DFT results

crystal & space group & system & functional & remark & vacuum work function [eV] \\
\hline
cubic CoAl$_{3}$ & Pm$\bar{3}$m & (111) surface, 4.3 Å film & GGA-PBE & - & 4.5 \\
trigonal Hf$_{4}$SeS$_{3}$Te$_{4}$ & P3m1 & two-dimensional structure, 2 layers & r2SCAN+rVV10 & doubtful & 4.8 \\
orthorhombic Ti$_{7}$Hf$_{2}$ & Amm2 & (010) surface, 20.4 Å film & GGA-PBE & - & 4.3 \\
In2AuSb3 & Imm2 & (010) surface, 20.9 Å film & r2SCAN+rVV10 & - & 4.9 \\
tetragonal InNi$_{2}$Sc$_{2}$ & P4/mbm & (100) surface, 10.6 Å film & r²SCAN & - & 3.3 \\
CuAl$_{2}$ & - & thin (110)-oriented layer, about 12 Å thick, with Pt for the outermost Al & GGA-PBE & - & 4.7 \\
monoclinic tricobalt tetraselenide & - & (001) surface, 15.8 Å film & HSE06 & doubtful: this k-mesh is coarse for a metal & 5.3 \\
calcium diantimonide (CaSb$_{2}$) & - & thin (010)-oriented layer, about 9 Å thick, with Ba for the outermost Ca & GGA-PBEsol & - & 2.8 \\
monoclinic RhRu & C2/m & (001) surface, 8.2 Å film & r²SCAN & - & 5.0 \\
cubic Zn$_{3}$V & Pm$\bar{3}$m & (111) surface, 8.7 Å film & GGA-PBEsol & - & 4.4 \\
ZrPtSi & Pnma & (001) surface, 11.3 Å film & PW91 & - & 3.9 \\
Na2MgPb & P63/mmc & (10-10) surface, 13.4 Å film & GGA-PBE & - & 3.2 \\
tetragonal tungsten digermanide (WGe$_{2}$) & I4/mmm & (101) surface, 9.3 Å film & r²SCAN & - & 4.9 \\
cubic NbTa & Pm$\bar{3}$m & (110) surface, 11.6 Å film & RPBE & - & 4.7 \\
monoclinic VHf$_{2}$S$_{6}$ & C2/m & two-dimensional structure, 1 layer & PBE+D3(BJ) & - & 5.9 \\
tetragonal Ga$_{2}$Zr$_{3}$ & P4/mbm & (100) surface, 7.3 Å film & GGA-PBEsol & - & 3.8 \\
monoclinic Nb$_{3}$Ta$_{2}$N$_{5}$ & C2 & (100) surface, 20.7 Å film & GGA-PBE & - & 3.2 \\
PtSeTe & P3m1 & (11-20) surface, 7.8 Å film & GGA-PBEsol & - & 5.1 \\
orthorhombic PbSnGe$_{2}$ & Pmn2$_{1}$ & (100) surface, 6.6 Å film & LDA & - & 5.0 \\
potarite (HgPd) & P4/mmm & (110) surface, 10.6 Å film & GGA-PBE & - & 4.4 \\
cubic GaPtFeMn & F$\bar{4}$3m & (110) surface, 8.5 Å film & GGA-PBEsol & - & 4.6 \\
monoclinic ZrHfH$_{4}$ & C2/m & (010) surface, 3.5 Å film & GGA-PBEsol & - & 2.8 \\
marcasite FeTe2 & Pnnm & (010) surface, 12.5 Å film & GGA-PBE & doubtful & 4.7 \\
HfVO4 & - & (010) film, about 13 Å thick ({110} on the underlying tetragonal axes), with Se for the outermost O & LDA & - & 5.3 \\